Calculations on a neutral Zr vacancy (13-fold site) in Zr6AuSn2 (P31m) (27-atom cell, from the pure elements) with rMS-RPBEl (remark: doubtful: it includes the strain energy of another functional's geometry) yield a defect formation energy of 3.19 eV. With MACE-MPA-0 (machine-learned potential), we obtain for InNbO4 (#15) an enthalpy of formation of -2.27 eV per atom. With PET-MAD-S 1.6 (machine-learned potential), we obtain for Zn4Sn3SiP8 (#5) an enthalpy of formation of -0.30 eV per atom. With DFT (r2SCAN), we obtain for a neutral vacancy on the Pt sublattice (site 5 of 5) in Pt5Cu4 (#1) (in the platinum-rich limit, using a cell of 36 atoms) a defect formation energy of 1.45 eV. Calculations on CuAgSiSSe2 (#4) with r2SCAN0 yield a computed E_gap of 2.91 eV. Calculations on In7AlPAs7 (#25) with hybrid DFT (HSE06) yield a computed maximum gap around the Fermi energy of 0.742 eV and a computed energy gap between occupied and unoccupied states of 0.742 eV. With WC, we obtain for a substitutional Na impurity at the K site in KBrF4 (#140) (1 out of 4) (remark: doubtful: it includes the strain energy of another functional's geometry) a substitution energy E_sub of 0.56 eV. Calculations on the (10-10) surface of Pb4Cd2Se5Te (P-3m1) (3.7 Å film) with optB88-vdW yield a computed E_gap of 0.90 eV. With DFT (r2SCAN), we obtain for a substitutional Ca impurity at the Rb site in RbI3 (#62) (1 out of 8) an a of 10.99 Å, a lattice constant b of 6.754 Å, a unit-cell parameter c of 9.734 Å, an avg. dopant–NN distance (10 neighbors) of 3.699 Å and a change in cell volume per atom of -1.317 %. With DFT-PBEsol, we obtain for Ca3Pt4Si2 (#12) an average DOS within approximately ±0.4 eV of the Fermi level of 0.477 states/eV per atom. With DFT-PBEsol, we obtain for Fe2CoPt2Ni (P4mm) a total magnetic moment per atom of 1.47 μB/atom. Calculations on Pd2AuAg2In2(100) surface (#12) (13.7 Å thin film) with optPBE-vdW yield an average DOS within approximately ±0.2 eV of the Fermi level of 0.355 states/eV per atom. With r2SCAN+SOC, we obtain for Sn3Ge8Si3 (#1) an average DOS within approximately ±0.4 eV of the Fermi level of 0.056 states/eV per atom. Calculations on the (0001) surface of Pt7Pd2 (P-31m) (6.8 Å film) with WC (remark: doubtful: it includes the strain energy of another functional's geometry) yield a surface energy σ of 1.80 J/m². Calculations on MnP-type PdSi(110) surface (#62) (4.4 Å thin film) with DFT-PBEsol yield a surface energy σ of 1.63 J/m². Calculations on the (100) surface of Nb3W3Mo2 (Immm) (9.0 Å film) with optB88-vdW (remark: doubtful: it includes the strain energy of another functional's geometry) yield a surface energy σ of 2.96 J/m².